Calculated properties

DFT-PBEsol gives the (100) surface of LuCu₂Si₂ (I4/mmm, #139) (3.9 Å film) a density of electronic states g(E) within roughly 0.2 eV on either side of the Fermi level of 0.295 states/eV per atom.
DFT-PBEsol predicts that the (110) surface of MgYCu2 (Fm-3m) (7.0 Å film) (remark: doubtful) has a density of electronic states g(E) within roughly 0.2 eV on either side of the Fermi level of 0.637 states/eV per atom.
HISS predicts that the (110) surface of FeCoNi₄ (Pmm2, #25) (8.0 Å film) has a density of electronic states g(E) within roughly 0.2 eV on either side of the Fermi level of 0.202 states/eV per atom, a spin polarization near the Fermi level of 16.17 % and a largest local magnetic moment (spin contribution) of 3.390 Bohr magnetons.
DFT-PBEsol predicts that the (110) surface of Zr4Zn3Al (P4/mmm) (6.5 Å film) has a density of electronic states g(E) within roughly 0.2 eV on either side of the Fermi level of 1.047 states/eV per atom.
rMS-RPBEl predicts that FePd₂Au (P4/mmm, #123) has a density of electronic states g(E) within roughly 0.2 eV on either side of the Fermi level of 0.615 states/eV per atom, an average vF of 5.200 10⁵ m/s, a spin polarization near the Fermi level of -57.17 % and a largest local magnetic moment (spin contribution) of 3.224 Bohr magnetons.
WC gives a (10-10) film of Pd2Ga2Al (about 11 Å thick (on the ordered crystal's own axes)) a density of electronic states g(E) within roughly 0.2 eV on either side of the Fermi level of 0.395 states/eV per atom.
DFT-r2SCAN predicts that RhPd4 (R-3m) has a density of electronic states g(E) within roughly 0.2 eV on either side of the Fermi level of 1.863 states/eV per atom.
optB88-vdW predicts that the (001) surface of HfTaGe (P4/nmm) (14.8 Å film) has a density of electronic states g(E) within roughly 0.2 eV on either side of the Fermi level of 1.061 states/eV per atom.
WC predicts that the (110) surface of Mg₄ZrZn₅ (P4/mmm, #123) (4.5 Å film) (remark: doubtful) has a density of electronic states g(E) within roughly 0.2 eV on either side of the Fermi level of 0.534 states/eV per atom.
DFT-r2SCAN gives the (112̄0) surface of BaAuSn (P6₃/mmc, #194) (9.4 Å film) a density of electronic states g(E) within roughly 0.2 eV on either side of the Fermi level of 1.038 states/eV per atom.
DFT-r2SCAN predicts that the (100) surface of Sn4PSe3 (I4/mmm) (5.8 Å film) (remark: doubtful) has a density of electronic states g(E) within roughly 0.2 eV on either side of the Fermi level of 0.398 states/eV per atom.
DFT-PBEsol predicts that Y₂IrNi (Fm3̄m, #225) has a density of electronic states g(E) within roughly 0.2 eV on either side of the Fermi level of 0.552 states/eV per atom and an average vF of 5.914 10⁵ m/s.
DFT-r2SCAN gives the (11-20) surface of SrAu3 (R-3m) (7.0 Å film) a density of electronic states g(E) within roughly 0.2 eV on either side of the Fermi level of 0.217 states/eV per atom.
vdW-DF-cx predicts that the (001) surface of Mg₃WN₃ (Cmcm, #63) (6.6 Å film) has a density of electronic states g(E) within roughly 0.2 eV on either side of the Fermi level of 0.246 states/eV per atom.
DFT-HSE06 gives the (100) surface of TiCuGeSi (P4/nmm) (10.8 Å film) a density of electronic states g(E) within roughly 0.2 eV on either side of the Fermi level of 0.459 states/eV per atom.
r2SCAN+D3(BJ)-ATM predicts that HfTi2Sb (Cmcm) has a density of electronic states g(E) within roughly 0.2 eV on either side of the Fermi level of 0.716 states/eV per atom.